Computed values

## the reaction TiI4* → TiI3* + I* on Al-terminated Al3Ti(110) precovered with 5.7 C2H5 per nm², 1.4 nm² cell
RPBE//rev-vdW-DF2 results
remark: the saddle has no imaginary mode on a rigid slab; the program warned about an electronic state; the layer rearranges into a higher form than its reference, and a lower one may exist
energy of the activated complex relative to the reactant in the gas phase: 2.26 eV

## sinoite (disilicon dinitride oxide), Co replacing Si, charge -2, spin 3/2, about C1 symmetry, nucleus: N with 2 Si at 1.65 Å and 1 Co at 1.96 Å, 1.96 Å from the atom with the most spin, the lower in isotropic coupling's size of 2 such
PBEsol on HSE06 geometries results
remark: the sign means little, as η is near 1
¹⁴N NQCC: -1.17 MHz

## reaction Co(tmeda)Cl2* + BH2* → Co(tmeda)Cl* + BH2Cl* on Co(0001), tmeda: tetramethylethylenediamine
RPBE//rev-vdW-DF2 results
remark: this method puts whole depositions too far uphill; a bond is so stretched that an adsorbate may be little more than its pieces; a pose with a barely broken bond is lower
ΔE of reaction with adsorbates at infinite separation: 0.20 eV

## monoclinic ZrO2 in P21/c, Cr on Zr's site, charge -1, spin 3/2, about C1 symmetry, nucleus: O with 1 Cr at 2.09 Å and 3 Zr at 2.15 to 2.26 Å, 2.09 Å from the atom with the most spin
r²SCAN on HSE06 geometries results
remark: in a test radical the isotropic part was over 25% off the all-electron value
isotropic ¹⁷O HFCC: 0.75 MHz
anisotropic ¹⁷O hyperfine coupling constant b (A∥ = a + 2b): 0.70 MHz

## diamond (carbon), substitutional Hf, charge +1, spin 1/2, about Cs symmetry, nucleus: Hf with 12 C at 1.89 to 2.66 Å, part of the defect, 1.89 Å from the atom with the most spin
HSE06 results
remark: hardly checked against measurements for such a metal; the orbital term is left out, and may be large; the isotropic part lacks core polarization
¹⁷⁷Hf Fermi contact hyperfine interaction: -46.5 MHz
¹⁷⁷Hf anisotropic hyperfine parameter b (A∥ = a + 2b): 32.3 MHz

## ordered In0.25Al0.75As in P-43m, Zn replacing Al, alloy with an ordered atomic arrangement
r²SCAN results
Bader charge on Zn for defect charge state q = 0: 0.60 e
Bader charge on Zn for defect charge state q = -1: 0.60 e

## O vacancy adjacent to 2 Y atoms substituted for 2 Hf atoms near the monoclinic HfO2(001)–amorphous SiO2 interface, 0.2 Å from interface 1 in m-HfO2
HSE06 results
remark: one site in one model; the defect moves or rebonds away from this site; this method missed its lab check
isotropic O-17 hyperfine coupling constant of the atom with the largest spin density, charge state +1: -40.9 MHz

## a free-standing (101) film of 6 cation layers cut from tetragonal (P42/nmc) ZrO2, indexed on a 3.6 × 3.6 × 5.2 Å cell, bare, doped with 1 Nb for Zr and 1 N for O per 45 Å² cell, dopants in the outermost cation layer
r²SCAN+rVV10 results
remark: not checked against measurements
E_sol(Nb), monoclinic NbON consumed, monoclinic ZrO2 released: 0.346 eV per Nb
E_vac offset change vs. undoped film (dopant-side face − far face): -0.11 eV

## otherwise clean GaAs(001) surface in its c(4×4)α reconstruction, reaction H2(g) + Cl* → H* + HCl(g) (exchange with a surface group; the molecule's H atom bonds to the surface group's Cl atom, and the rest of the molecule stays on the surface) at a surface Ga atom, H adsorbed on an adjacent As atom, dimer at the centre of its block, A = 1.28 nm²
HSE06-D3(BJ)//r²SCAN+rVV10 results
remark: not checked against measurements
forward reaction barrier from the adsorbed state: 1.62 eV
apparent activation energy (TS relative to the separated reactants): 1.51 eV
Eb,rev referenced to the adsorbed products: 0.69 eV
overall activation energy, largest rise from any state to a later one, with desorption included: 1.62 eV

## an extra Au atom in amorphous Si2N2O, charge 0, mean over cells
r²SCAN results
remark: not checked against measurements; a learned potential made the glass; charge or spin leaves the guest in some cells; a lower path may be missing
energy barrier to migrate 10 Å from the most stable site: 2.43 eV

## In-Ga-O in the amorphous phase (In:Ga at. ratio 1:5), Ga atom (bonded to 4 O at 1.82 to 1.91 Å), pristine, quenched model 5
LAK on r²SCAN geometries results
remark: such values missed their lab check; a learned potential made the glass
⁷¹Ga quadrupolar coupling constant C_Q: 16.3 MHz

## Pt(111)/w-AlN(0001)/Pt(111) capacitor in short circuit, 8 cation planes thick, fcc Pt strained to fit the film, abrupt single-domain model, with 2/3 N added for each outermost cation at its top interface, polarized away from the top interface, planes counted from the interface that the polarization points away from
r²SCAN+rVV10 results
remark: not checked against measurements; an electrode reconstructed
out-of-plane polar shift between the cation and anion sublattices at cation layer 7: 0.58 Å
out-of-plane polar shift between the cation and anion sublattices at cation layer 8: 0.63 Å

## ordered Hf0.5Zr0.5O2 in Pc, Al replacing Zr next to Ti replacing Hf, polar orthorhombic polymorph, (001) planes occupied alternately by hafnium and zirconium, defect with net charge -2, electron spin 1/2 and symmetry close to C1
PBEsol on HSE06 geometries results
total spin-up minus spin-down population of the Al atoms: 0.00 electrons
total spin-up minus spin-down population of the Hf atoms: 0.03 electrons
total spin-up minus spin-down population of the O atoms: 0.11 electrons
total spin-up minus spin-down population of the Ti atoms: 0.79 electrons
total spin-up minus spin-down population of the Zr atoms: 0.07 electrons

## F at an interstitial site in amorphous InGaZnO4 formed by cooling at 3 K/ps, at a site where it rests at charge -1 as a fluoride ion, with F bonded to Zn at 2.04 Å, In at 2.23 Å, Zn at 2.30 Å, In at 2.43 Å, Fermi level at the conduction band minimum, against ½F2
r²SCAN results
remark: a learned potential made the glass; not checked against measurements; one site in one model; includes a lasting rearrangement of the glass
formation energy at charge -1: -3.12 eV

## SiO2(101) (α-cristobalite, 4.9 single silanols/nm²), gain peak (mostly the antisymmetric Si-O stretch of O bonded to two Si) in the infrared difference spectrum (after less before, reacting groups only, field normal to the surface, 20 cm-1 line width) of the step O-H* + SiMe3Cl → O-SiMe2Cl* + CH4, cell area 1.6 nm²
r²SCAN+rVV10 results
remark: not checked against measurements; the product may have lower forms
height-matched single-line IR intensity gained per simulation cell: 370 km/mol

## dissociation of adsorbed Cp2MoH2 into adsorbed CpMoH2 and Cp on the Mo(110) surface bearing 6.8 O per square nanometre, surface cell area 1.75 nm²
r²SCAN+rVV10//rev-vdW-DF2 results
remark: the same calculation in rev-vdW-DF2 missed its lab check on clean surfaces' barriers; the clean surface was searched harder than the layer
difference in gas-referenced transition-state energy between the covered and clean surfaces (covered − clean): 0.68 eV